crystal & case & theory & remark & D_0 [eV] \\
\hline
removal of OH from gaseous InH2(OH) to leave InH2 & - & CCSD(T)//ωB97X-D3(BJ) & not checked against measurements & 3.99 \\
gas-phase dissociation LuMe2 → LuMe + CH3 & - & ωB97M-V//ωB97X-D3(BJ) & not checked against measurements & 2.05 \\
removal of SiH3O from gaseous SiCl3(OSiH3) to leave SiCl3 & - & PBE0-D3(BJ)//ωB97X-D3(BJ) & not checked against measurements & 5.49 \\
the gas-phase dissociation IrH2 → IrH + H & - & r2SCAN-D4//ωB97X-D3(BJ) & not checked against measurements & 3.12 \\
the gas-phase dissociation AsCl2(NHMe) → AsCl2 + NHMe & - & CCSD(T)//ωB97X-D3(BJ) & not checked against measurements & 2.84 \\
gas-phase dissociation GeMe3(NHtBu) → GeMe3 + NHtBu & - & PBE0-D3(BJ)//ωB97X-D3(BJ) & not checked against measurements & 3.37 \\
gas-phase dissociation GeCl3(NHtBu) → GeCl2(NHtBu) + Cl & - & B2GP-PLYP-D3(BJ)//ωB97X-D3(BJ) & not checked against measurements & 3.83 \\
the gas-phase dissociation SiH2FI → SiHFI + H & - & ωB97M-V//ωB97X-D3(BJ) & not checked against measurements & 3.89 \\
F atom loss from gaseous AlF3 to form AlF2 & - & PBE0-D3(BJ)//ωB97X-D3(BJ) & not checked against measurements & 6.36 \\
gas-phase dissociation Co(CO)(NO)(NCMe) → Co(CO)(NO) + MeCN & NCMe: acetonitrile & ωB97M-V//ωB97X-D3(BJ) & not checked against measurements; spin-contaminated & 1.07 \\
gas-phase dissociation MoCl2(OMe) → MoCl(OMe) + Cl & - & r2SCAN-D4//ωB97X-D3(BJ) & not checked against measurements & 4.28 \\
the gas-phase dissociation EtC≡CEt → CH3CH2CCCH2CH2 + H & parent molecule: 3-hexyne & B2GP-PLYP-D3(BJ)//ωB97X-D3(BJ) & not checked against measurements & 4.24 \\
gas-phase dissociation Fe(CO)3(SMe2) → Fe(CO)3 + Me2S & - & B2GP-PLYP-D3(BJ)//ωB97X-D3(BJ) & not checked against measurements; a ground state's spin is unsure; spin-contaminated & 1.03 \\
the gas-phase dissociation ReO2Br → ReO2 + Br & - & r2SCAN-D4//ωB97X-D3(BJ) & not checked against measurements & 4.21 \\
the gas-phase dissociation AlCpMe2 → AlCpMe + CH3 & - & CCSD(T)//ωB97X-D3(BJ) & not checked against measurements & 3.29 \\
gas-phase dissociation PtMe(cod) → PtMe + cod & cod: 1,5-cyclooctadiene & r2SCAN-D4//ωB97X-D3(BJ) & not checked against measurements & 2.58 \\
Br atom loss from gaseous MoBr2 to form MoBr & - & ωB97M-V//ωB97X-D3(BJ) & not checked against measurements & 3.22 \\
H atom loss from gaseous CF3CF2CH3 to form CF3CF2CH2 & parent molecule: 1,1,1,2,2-pentafluoropropane & PBE0-D3(BJ)//ωB97X-D3(BJ) & not checked against measurements & 4.32 \\
the gas-phase dissociation Co(SiCl3)(CO)2 → Co(SiCl3)(CO) + CO & - & PBE0-D3(BJ)//ωB97X-D3(BJ) & not checked against measurements; a ground state's spin is unsure & 0.98 \\
gas-phase dissociation Nb(NtBu)H → NbH + NtBu & - & CCSD(T)//ωB97X-D3(BJ) & not checked against measurements; some of this molecule's thresholds have a large triples correction & 5.69 \\
F atom loss from gaseous SiFI to form SiI & - & r2SCAN-D4//ωB97X-D3(BJ) & not checked against measurements & 6.05 \\
the gas-phase dissociation ReF3 → ReF2 + F & - & B2GP-PLYP-D3(BJ)//ωB97X-D3(BJ) & not checked against measurements & 4.71 \\
the gas-phase dissociation ZnMe(nBu) → Zn(nBu) + CH3 & - & CCSD(T)//ωB97X-D3(BJ) & not checked against measurements & 3.17 \\
I atom loss from gaseous SiFI3 to form SiFI2 & - & PBE0-D3(BJ)//ωB97X-D3(BJ) & not checked against measurements & 2.96 \\